Simulation summary

- Ga2AlSb3 (Imm2), +1.2% biaxial strain in the (001) plane: PET-MAD-S 1.6 (machine-learned potential) cell volume per atom 29.5 Å³/atom
- vacancy-ordered double perovskite cesium hexachlorohafnate: PBEsol (remark: without LO-TO splitting) maximum zone-center phonon frequency (no LO-TO splitting) 330 cm-1
- Ru3PtPdSi5 (P4mm): r2SCAN computed bandgap energy 0.00 eV
- TaNbW2 (P2/m), [010] axis strained uniaxially by +1.5%: PBE computed bandgap energy 0.00 eV